Simulation summary

According to r²SCAN+rVV10, a free-standing (-101) film of 8 cation layers cut from monoclinic (P21/c) HfO2 (with 3 × (O added as a peroxide) on each face per 35 Å² cell) (remark: not checked against measurements) has an effective coordination number (ECN) in cation layer 1 from the surface, top and bottom averaged of 7.2, an effective coordination number (ECN) in cation layer 2 from the surface, top and bottom averaged of 7.2, an effective coordination number (ECN) in cation layer 3 from the surface, top and bottom averaged of 6.8 and an effective coordination number (ECN) in cation layer 4 from the surface, top and bottom averaged of 6.75.
At the r²SCAN+rVV10 level, a free-standing (110) film of 6 cation layers cut from tetragonal (P42/nmc) Hf0.5Zr0.5O2 (indexed on a 3.6 × 3.6 × 5.2 Å cell, Hf and Zr in alternate planes, with 2 × (O replaced by 2 F) on each face per 26 Å² cell) (remark: not checked against measurements; it may have no barrier to the lower form; only metastable) shows an effective coordination number (ECN) in cation layer 1 from the surface, top and bottom averaged of 6.9, an effective coordination number (ECN) in cation layer 2 from the surface, top and bottom averaged of 6.6 and an effective coordination number (ECN) in cation layer 3 from the surface, top and bottom averaged of 6.7.
At the r²SCAN+rVV10 level, a free-standing (011) film of 8 cation layers cut from polar orthorhombic (Pca21) ZrO2 (polar axis c, with 1 HF taken up on each face per 38 Å² cell) (remark: not checked against measurements; it may have no barrier to the lower form; only metastable) shows an ECN of cation layer 1 from the P+ surface of 5.7, an ECN of cation layer 2 from the P+ surface of 6.9, an ECN of cation layer 3 from the P+ surface of 6.3, an ECN of cation layer 4 from the P+ surface of 6.4, an ECN of cation layer 5 from the P+ surface of 6.3 and an ECN of cation layer 6 from the P+ surface of 6.6.